Calculated properties

Calculations on Sb2AsTe (R-3m) with DFT (r2SCAN) yield a formation energy of 0.06 eV per atom.
With r2SCAN+rVV10, we obtain for TlPbPS4 (Pnma) a formation energy of -0.55 eV per atom.
Calculations on Sc2ZrO5 (Cmcm) with DFT (r2SCAN) yield a formation energy of -3.79 eV per atom.
Calculations on CrSiSe3 (R-3) with r2SCAN+rVV10 yield a formation energy of -0.67 eV per atom.